Simulation summary

a free-standing (101) film of 8 cation layers cut from polar orthorhombic (Pca21) HfO2 (polar axis c, with 1 × (O replaced by NH) on each face per 36 Å² cell) was studied in r2SCAN+rVV10 (remark: not checked against measurements; it may have no barrier to the lower form; only metastable), where its mean Bader charge of the cations in cation layer 7 from the face the polarization points toward equals 2.62 e and its mean Bader charge of the cations in cation layer 8 from the face the polarization points toward equals 2.56 e. Within r2SCAN+rVV10, a slab model of the orthorhombic Pca21 Hf0.5Zr0.5O2 (101) surface (free-standing, 8 cation layers) (clean slab, c as the polar axis, Hf layers alternating with Zr layers) (remark: not checked against measurements) is found to have a mean Bader charge of the cations in cation layer 7 from the face the polarization points toward of 2.66 e and a mean Bader charge of the cations in cation layer 8 from the face the polarization points toward of 2.59 e. Within r2SCAN+rVV10, a slab model of the orthorhombic Pca21 ZrO2 (001) surface (free-standing, 8 cation layers) (spontaneous polarization along c, (1×2) supercell, 1 O²⁻/53 Å² shifted from the − face to the + face) (remark: not checked against measurements) is found to have a mean Bader charge of the cations in cation layer 7 from the face the polarization points toward of 2.67 e and a mean Bader charge of the cations in cation layer 8 from the face the polarization points toward of 2.59 e.